Calculated properties

formula; symmetry; method; remark; relative energy vs. I4/m ordering [meV atom⁻¹]
NbRuPb₂O₆; P4/mcc; DFT (LDA); doubtful: it includes the strain energy of another functional's geometry; 17.24
Sr2TiRuO6; P4/mbm; WC; doubtful: it includes the strain energy of another functional's geometry; -2.804
AlScLa₂O₆; P4/mbm; RPBE; doubtful: it includes the strain energy of another functional's geometry; 12.01
Sr2NiTeO6; P4/mbm; DFT-r2SCAN; doubtful: it includes the strain energy of another functional's geometry; 144.1
SnRuSr₂O₆; P4/mbm; DFT-PBE; doubtful; -25.49
Sr2HfZrO6; P4/mcc; PBE0; doubtful: it includes the strain energy of another functional's geometry; 0.413
SnZrSr₂O₆; P4/mcc; RPBE; doubtful: it includes the strain energy of another functional's geometry; 6.961